Simulation summary

## oxygen vacancy near the a-Al2O3/a-SiO2 interface, site in the amorphous Al2O3 film, 0.5 Å off interface 2, CN = 3 (Al)
hybrid DFT (HSE06) results
remark: one site in one model; a metastable level; includes a wider rearrangement of the stack; not converged with the cell's size; this method missed its lab check
(+1/0) charge transition level above the VBM of amorphous Al2O3: 2.91 eV
(+1/0) charge transition level below the CBM of amorphous Al2O3: 2.52 eV
(+1/0) charge transition level above the VBM of amorphous SiO2: 3.40 eV
(+1/0) charge transition level below the CBM of amorphous SiO2: 4.08 eV